Computed values

Q: What does GGA-PBEsol give for rhombohedral Ba<sub>2</sub>BiTaO<sub>6</sub> (+1% biaxial strain in the (10-10) plane)?
A: The static k value is 85.6.

Q: What does GGA-PBEsol give for Mn<sub>2</sub>Co<sub>3</sub>Al [Cmmm] (+2.25% biaxial strain in the (100) plane, other dimensions held)?
A: The DOS within ~0.2 eV of E<sub>F</sub> is 0.480 states/eV per atom, the spin polarization around the Fermi energy is 82.00 %, the maximum spin magnetic moment on a single atom is 2.700 μ_B, the energy relative to the unstrained structure is 17.42 meV atom⁻¹ and the average of the two in-plane principal stresses (tension taken as positive) is 10.49 GPa.

Task: estimate the GGA-PBEsol result for stannite copper zinc germanium sulfide.
Answer: cell volume per atom 18.2 Å³/atom

Task: estimate the GGA-PBEsol result for Ag2Ir5 [I4/mmm].
Answer: DOS within ~0.2 eV of E<sub>F</sub> 0.793 states/eV per atom, G<sub>VRH</sub> 127.8 GPa, Young's modulus (Voigt–Reuss–Hill average) 329.2 GPa, elastic constant C<sub>11</sub> 530.8 GPa, elastic constant C<sub>12</sub> 130.7 GPa and elastic constant C<sub>13</sub> 175.4 GPa

Q: What does HSE03 give for ordered Zn<sub>0.25</sub>Cd<sub>0.75</sub>S<sub>0.25</sub>Se<sub>0.5</sub>Te<sub>0.25</sub> [Cm]?
A: The calculated smallest direct gap is 1.167 eV.

Q: What does HSE give for SrScAgSe3 [Cmcm]?
A: The calculated smallest direct gap is 2.020 eV.

Q: What does r²SCAN give for Y<sub>2</sub>Se<sub>3</sub> [C2/m]?
A: The bulk modulus B<sub>0</sub> is 44 GPa.

Q: What does r²SCANh give for SrCaSb [I4/mmm] (at 4 GPa) (remark: doubtful)?
A: The calculated energy band gap is 0.49 eV.

Task: estimate the GGA-PBEsol result for Ba<sub>2</sub>PtZnN [P4/mmm].
Answer: DOS within ~0.2 eV of E<sub>F</sub> 0.708 states/eV per atom, G<sub>VRH</sub> 27.33 GPa, Young's modulus (Voigt–Reuss–Hill average) 71.20 GPa, elastic constant C<sub>11</sub> 90.20 GPa, elastic constant C<sub>12</sub> 19.28 GPa and elastic constant C<sub>13</sub> 32.95 GPa

Task: estimate the PET-OMat-S (machine-learned potential) result for SrCoS2O8 [C2/m] (remark: without LO-TO splitting).
Answer: highest Γ-point phonon frequency 1158 cm-1

Task: estimate the N12 result for PtRh [R-3m].
Answer: cell volume per atom 14.4 Å³/atom

Q: What does HSE12s give for Mg5Y [Cmmm]?
A: The DOS within ~0.2 eV of E<sub>F</sub> is 0.482 states/eV per atom.

Q: What does DFT-LDA give for SnSc<sub>4</sub>S<sub>7</sub> [P-3m1]?
A: The orientationally averaged effective hole mass (harmonic average) is 0.967 m_e, the G<sub>VRH</sub> is 25.97 GPa, the Young's modulus (Voigt–Reuss–Hill average) is 66.06 GPa, the elastic constant C<sub>11</sub> is 119.3 GPa and the elastic constant C<sub>12</sub> is 34.54 GPa.

Task: estimate the r²SCAN result for rock salt MgSe [Fm-3m] (-3% biaxial strain in the (001) plane).
Answer: cell volume per atom 19.5 Å³/atom

Q: What does LAK give for VMo [Pm-3m]?
A: The cell volume per atom is 14.9 Å³/atom.

Q: What does HSE give for Ag<sub>3</sub>Au<sub>3</sub>O<sub>4</sub> [R-3m]?
A: The cell volume per atom is 17.2 Å³/atom.